Computed values

crystal  space group  system  theory  remark  result
SrLuZn2Ga2  P-3m1  -  HSE06  -  calculated E_g 0.0 eV
Heusler InAg2Li  Fm-3m, no. 225  -  LDA (VWN)  -  electronic DOS in a window of about ±0.2 eV centered on the Fermi energy 0.279 states/eV per atom; ⟨v_F⟩ 12.37 10⁵ m/s
WNbAsP  Imm2, no. 44  -  PBEsol  -  formation enthalpy -0.6 eV atom⁻¹
Ga2AlMo3Sb3  Fmm2, no. 42  -2.4% biaxial strain in the (100) plane, other dimensions held  WC  -  electronic DOS in a window of about ±0.2 eV centered on the Fermi energy 0.129 states/eV per atom
MgInAlO4  Imma  -  r2SCAN+D3(BJ)-ATM  -  conduction-band effective mass 0.32 m_0
SnPt6Mg  P4/mmm, no. 123  -  MS2  -  electronic DOS in a window of about ±0.2 eV centered on the Fermi energy 0.657 states/eV per atom
ordered In0.5Ga0.5S  R3m, no. 160  -  r2SCAN+D4  -  formation enthalpy -0.7 eV atom⁻¹
TaLiF6  Fm-3m, no. 225  -  PBEsol  without LO-TO splitting  maximum zone-center phonon frequency (no LO-TO splitting) 704 cm^-1
Co2RhTi3  P4/mmm, no. 123  -  PBEsol  -  volume per atom 13 Å3/atom
Sc6ZnGeN8  P-42m  -  PBEsol  -  conduction-band effective mass 0.44 m_0
Ga3B2As5  R3m  -  PET-OMat-S (machine-learned potential)  -  formation enthalpy 0.0 eV atom⁻¹
SnNi4SiO8  F-43m, no. 216  at 2 GPa  LDA+U  -  net spin moment 0.6 μB/atom
zhangpeishanite (BaFCl)  -  +3.6% shear strain between [001] and [110]  HSE06  without LO-TO splitting  maximum zone-center phonon frequency (no LO-TO splitting) 279 cm^-1
AlInPAs  Pmm2, no. 25  +1.5% uniaxial strain along [001], other dimensions held  r2SCAN  without LO-TO splitting  maximum zone-center phonon frequency (no LO-TO splitting) 409 cm^-1
LiAlI4  I-4  -  HSE06  -  incompressibility 4 GPa
In4BN4Sb  R3m, no. 160  at 3 GPa  optPBE-vdW  -  calculated E_g 0.0 eV